{"formula": "Ba2NiCoN2", "sg": "Pmmm, No. 47", "xc": "r2SCAN", "DOS at E_F [per eV per atom]": 0.27}
{"formula": "Na3Cr2ZrTe6", "sg": "C2/m, No. 12", "xc": "r2SCAN+rVV10", "DOS at E_F [per eV per atom]": 0.45}
{"formula": "CaMg2Pt", "sg": "Pnma, No. 62", "xc": "r2SCAN", "DOS at E_F [per eV per atom]": 0.52}
{"formula": "Dy5CoSb2", "sg": "Pnma", "xc": "r2SCAN+rVV10", "DOS at E_F [per eV per atom]": 0.42}